Simulation summary

With r2SCAN meta-GGA, we obtain for Co$_2$FeSc (R$\bar{3}$m) a density ρ of 6.68 g/cm^3, a formation energy with respect to competing phases of 41 meV atom⁻¹, a cohesive energy per atom of 4.76 eV per atom and a density of states at the Fermi energy of 0.66 per eV per atom.
With r²SCAN+U, we obtain for Al$_{16}$Ni$_7$SrO$_{32}$ (C2) a density ρ of 4.40 g/cm^3 and a formation energy with respect to competing phases of 94 meV atom⁻¹.
Calculations on V$_{12}$CrAg$_{11}$F$_{72}$ (C2/m) with r2SCAN meta-GGA yield a density ρ of 3.72 g/cm^3, a formation energy with respect to competing phases of 16 meV atom⁻¹ and a cohesive energy per atom of 4.20 eV per atom.
Calculations on Cu$_3$YS$_3$ (R$\bar{3}$) with r2SCAN meta-GGA yield a density ρ of 5.10 g/cm^3, a formation energy with respect to competing phases of -3 meV atom⁻¹ and a cohesive energy per atom of 4.54 eV per atom. Measurements on Cu3YS3 (trigonal, P-3) find a density of 4.7 g/cm³ (pycnometric).
Calculations on BeGeN$_2$ (Pmc2$_1$) with r2SCAN meta-GGA yield a density ρ of 4.96 g/cm^3, a formation energy with respect to competing phases of -164 meV atom⁻¹ and a cohesive energy per atom of 5.08 eV per atom.
Calculations on Zr2NiAl3 (R-3m) with r²SCAN+rVV10 yield a density ρ of 5.41 g/cm^3, a formation energy with respect to competing phases of 8 meV atom⁻¹, a cohesive energy per atom of 5.32 eV per atom and a density of states at the Fermi energy of 0.27 per eV per atom.
With r²SCAN+rVV10, we obtain for LaCr4N4 (I4/m) a density ρ of 6.70 g/cm^3, a formation energy with respect to competing phases of 76 meV atom⁻¹, a cohesive energy per atom of 5.16 eV per atom and a density of states at the Fermi energy of 0.18 per eV per atom.
Calculations on Al2ZrO5 (Cmcm) with r2SCAN meta-GGA yield a density ρ of 4.19 g/cm^3, a formation energy with respect to competing phases of 108 meV atom⁻¹ and a cohesive energy per atom of 6.75 eV per atom.